| Compound | Case | Theory | Remark | Quadrupole coupling eQVzz/h of ⁹¹Zr [MHz] |
|---|---|---|---|---|
| baddeleyite (ZrO2) | zirconium-site chromium (Cr(Zr)), charge 0, spin 1, about C1 symmetry, nucleus: Zr with 7 O at 2.06 to 2.28 Å, 3.27 Å from the atom with the most spin | PBEsol on HSE06 geometries | not checked against measurements | -25.7 |